r²SCAN + T-matrix and Boltzmann transport run on zinc blende gallium phosphide, Si_Ga center, 1E20 defects/cc, defect charge +1, free-carrier scattering off (remark: this method missed its lab check on dopants that give free carriers; the defect's scattering is probably a little low) finished: mean phonon-defect scattering rate from the force-constant change alone (0.5 THz) = 0.00074 ns⁻¹, mean phonon-defect scattering rate from the force-constant change alone (1 THz) = 0.012 ns⁻¹, mean phonon-defect scattering rate from the force-constant change alone (1.5 THz) = 0.082 ns⁻¹, mean phonon-defect scattering rate from the force-constant change alone (2 THz) = 0.54 ns⁻¹, mean phonon-defect scattering rate from the force-constant change alone (3 THz) = 11 ns⁻¹
harmonic transition-state theory on RPBE//rev-vdW-DF2 run on reaction Mo(N(CH3)2)4* → Mo(N(CH3)2)3* + N(CH3)2* on Mo(110) precovered with 3.4 N(CH3)2 per nm², A = 1.75 nm² (remark: may be too fast, as any rise to the separated fragments isn't counted) finished: log10 of the reaction probability per collision from the gas (300 °C, if the layer doesn't block it) = -49.8
r²SCAN run on Si₃N₄(0001) (β phase, NH₂ coverage: 6.0 nm⁻², NH coverage: 6.0 nm⁻²), recoil ejection of NH2 from the surface, COM kick to NH₂ along the outward normal, 1 N-Si bond to slab, group's N at depth 0.86 Å from topmost atom, A_cell = 1.50 nm², T = 0 K (remark: not checked against measurements) finished: frozen-atom removal energy (to take neutral NH2 far away with every atom frozen) = 4.78 eV
RPBE + harmonic transition-state theory on rescaled rev-vdW-DF2 geometries and vibrations run on fluorine ingress at the (111) face of copper, 2.0 × 10¹⁴ F atoms/cm², from the preferred adsorption site to the preferred site up to 2.15 Å below the surface (remark: not checked against measurements) finished: log10 of the rate constant in s⁻¹ (200 °C) = -16.2, log10 of the rate constant in s⁻¹ (300 °C) = -11.2, log10 of the rate constant in s⁻¹ (400 °C) = -7.7
B2GP-PLYP-D3(BJ)//ωB97X-D3(BJ) run on gas-phase DEA pathway from SnF(OH)₃ to the fragment anion OH⁻ and its neutral counterpart SnF(OH)₂ (remark: not checked against measurements) finished: thermochemical threshold energy at 0 K = 1.95 eV
rev-vdW-DF2 run on the reaction AlH(CH3)2Br* → AlH(CH3)Br* + CH3* on Al-terminated γ-TiAl(110) (remark: further bonds break past the saddle) finished: Al-C distance in the transition state (breaking bond) = 2.61 Å, magnitude of the transition state's imaginary frequency (rigid slab) = 115 cm-1, net Bader charge on the adsorbate in the transition state = -1.71 e, zero-point correction to the forward barrier = 0.03 eV
TASK on r²SCAN+rVV10 geometries run on metal-ferroelectric-metal stack of (111)-oriented Pca2_1 HfO₂ and Ir(111) electrodes at zero bias, tFE = 6 cation layers, Ir (fcc) strained to the FE, abrupt interfaces, single domain, P referenced to Fm-3m fluorite (remark: not checked against measurements) finished: out-of-plane electric field in the film (negative if it opposes the polarization) = 1.0 MV/cm
LDA run on 4-layer stack of BN in Ab Ca Ac Cb stacking, site letters run upward through the stack, cations lowercase and anions uppercase (remark: not checked against measurements) finished: lattice constant (fixed at the lone layer's) = 2.489 Å, electrostatic potential step (vacuum above minus below) = 0.0 mV, out-of-plane 2D polarization (positive upward) = 0.000 pC/m